Calculated properties

The reaction N2H4(g) → NH2* + NH2* (dissociative adsorption; NH2 goes to the Al atom and NH2 to the N atom) at two top atoms that face each other across a trough (bare Al and bare N) on adsorbate-free AlN(10-10) (1.23 nm² cell) was studied in r²SCAN+rVV10, where its zero-point vibrational energy (ZPVE) correction to the barrier from the adsorbed state equals -0.16 eV, its ZPE contribution to the barrier height measured from the separated reactants equals -0.08 eV, its ZPE correction to E_ads (before reaction) equals 0.07 eV and its ZPE(product) − ZPE(separated reactants) equals 0.03 eV.
Within r²SCAN+rVV10, the reaction O-H* + O-AlMe2* → (O)2AlMe* + CH4 (later ligand exchange; following O-H* + AlMe3 → O-AlMe2* + CH4; the grafted Al is bonded to one O and one OH of the surface) on (101) surface of α-cristobalite SiO2 with 4.9 Q³ silanols per nm² (1.63 nm² cell) is found to have a ZPE correction to Ea of -0.12 eV and a zero-point correction to ΔE_rxn to the separated products of -0.05 eV.